First-principles data

germanium-doped rocksalt Zn0.67Mg0.33O, dopant site fraction 4.17%, compensating cation-vacancy site fraction 4.17%, relaxed lattice parameters and positions (zero stress), one Zn28Mg16Ge2O48 SQS, no configurational averaging; HSE06 on r2SCAN+rVV10 geometries (remark: not checked against measurements); E_VBM − E_VBM(wurtzite), aligned at the anions: -0.13 eV; CBM offset from the wurtzite phase with alignment at the anions: 0.62 eV
clean NiSi(010) (Pnma setting, b the shortest axis), surface Ni atom (bonded to 4 Si, and to F of the adsorbate; 0.1 Å above the adsorbate-free surface's top heavy atom) beside intact adsorbed SF4, adsorption density 0.89 nm⁻²; r2SCAN ΔSCF on r2SCAN+rVV10 geometries (remark: its lab check passed, but had no case like this; the thin slab distorts; the surface is metastable, as it has a lower form; its calibration, in a metal, may not carry over; at best metastable, as a reacted form is lower); Ni 2p3/2 BE (vs. EF, one-point calibration to experiment): 852.81 eV
wurtzite GaN [P63mc, #186], substitutional S on the N site neighboring substitutional Mn on the Ga site, charge +1, spin 2, about Cs symmetry, nucleus: Ga with 4 N at 1.92 to 1.97 Å, 2.87 Å from the atom with the most spin, mean of 2 alike; PBEsol on HSE06 geometries (remark: the isotropic part lacks core polarization); isotropic hf interaction constant a of ⁶⁹Ga: 15.5 MHz; dipolar hyperfine coupling T(⁶⁹Ga) (A∥ = A_iso + 2T): 1.26 MHz
indium zinc oxide (amorphous, 1 In per 5 Zn), O atom (bonded to 4 Zn; 3.02 Å from the defect) at an O vacancy (charge 0; the missing O was bonded to 4 Zn; nearest metals Zn at 1.6 Å, Zn at 1.7 Å, Zn at 1.8 Å, Zn at 2.5 Å and In at 3.0 Å); HSE06 on r2SCAN geometries (remark: such values missed their lab check; a learned potential made the glass; it may ionize in a larger cell); electric quadrupole coupling constant C_Q of the O-17 nucleus: 1.64 MHz
amorphous In-Ga-Zn oxide (In:Ga:Zn = 1:3:2), Zn atom (bonded to 4 O; 3.07 Å from the defect) at an O vacancy (charge +2; the missing O was bonded to 1 In, 2 Ga and 1 Zn; nearest metals In at 2.1 Å, Zn at 2.3 Å, Ga at 2.4 Å, Ga at 2.4 Å and In at 2.8 Å); r2SCAN (remark: not checked against measurements; a learned potential made the glass; without the cell's charged background, about 0.2 eV higher per unit of positive charge; with the core hole its sign may differ); initial-state Zn 1s core-level shift (CLS) from the mean Zn binding energy in the defect-free film: 0.19 eV; initial-state Zn 1s core-level shift (CLS) from the same atom's binding energy in the pristine structure: 0.01 eV
a 6-atom Nb cluster on hydroxylated α-Al2O3(0001), with 15.3 bridging OH per nm², unreacted with the surface; HSE06+D3(BJ)//r2SCAN+rVV10 (remark: the same calculation in r2SCAN+rVV10 missed its lab check; may include a change of the surface itself; rests on an intact structure that is metastable against reacting with the surface; the flat form isn't level); energy change on going from the flat-lying to the heaped or upright form: -2.26 eV
anatase TiO2, substitutional N on the O site, spin magnetic moments of 0 and 1 μB in charge states +5 and +4, respectively; HISS (remark: it has rearranged away from the named sites; one charge is never the lowest (negative U); an unsure charge correction; the host also self-traps holes; such values missed their lab check); spectral width of the emission at T = 0 K (h⁺ capture, initial q = +4): 0.67 eV
silicon–hydrogen bond cleavage by the NH2O⁻ ion in water for silicon modeled as a SiH2(SiH3)-H cluster, 3 added explicit waters, c(etchant) = 1 mol/L, along the associative path; LC-ωPBE-D3(BJ)/SMD//B3LYP-D4 (remark: this method missed its lab check); activation free energy at 25 °C (largest rise from the reactants or any earlier minimum): 70.9 kJ mol⁻¹; log10 of the Eyring rate constant per bond (s⁻¹) at 25 °C and 1 M etchant: 0.4
orthorhombic (Pca2_1) Hf0.5Zr0.5O2(001) ferroelectric capacitor with Cr(110) electrodes at zero bias, 8 cation planes thick, ordered alloy, bcc Cr strained to fit the film, abrupt single-domain model, polarization counted from cubic fluorite, polarized from bottom to top, with one O moved from the film's outermost layer into the electrode at the bottom interface, one per 79 Å², neutral cell; PBEsol with a finer k-mesh on r2SCAN+rVV10 geometries (remark: the same calculation in r2SCAN+rVV10 missed its lab check; the electrode is strained by up to 5.4%); reaction energy for oxygen transfer from the film into the electrode: 2.79 eV
wurtzite AlN, Al vacancy neighboring substitutional Zr on the Al site, charge -1, spin 1/2, about C1 symmetry, nucleus: Zr with 5 N at 1.93 to 2.52 Å, part of the defect, 4.27 Å from the atom with the most spin; HSE06 (remark: the isotropic part lacks core polarization); b(⁹¹Zr) (axial hf coupling, A∥ = a + 2b): -0.14 MHz
cubic diamond (C), substitutional W, spin magnetic moments of 0 and 1 μB in charge states +2 and +1, respectively; DD-r2SCAN; (+/2+) level relative to the valence band maximum: 0.46 eV; (+/2+) level's depth below the conduction band minimum: 5.13 eV
silanol-terminated SiO2 (α-cristobalite, (101) face) with 4.9 single ≡Si–OH sites per nm², O atom (in C6H18N3O3Zr; bonded to H and O; donating an H bond to O) of the adsorbed product of the step O-Zr(NMe2)3* + O3 → O-Zr(NMe2)2(NMeCH2-OOOH)* (earlier: Zr(NMe2)4 binds at O-H and loses NMe2 as HNMe2), adsorption density 0.61 nm⁻²; r2SCAN on r2SCAN+rVV10 geometries (remark: the product may have lower forms); ground-state Bader charge of O: -0.60 e